compound	space group	functional	remark	magnetic moment [μB per atom]
La$_{5}$Ni$_{2}$Si$_{3}$	P2$_{1}$/m, monoclinic	r²SCAN	the magnetic order is undecided	0.07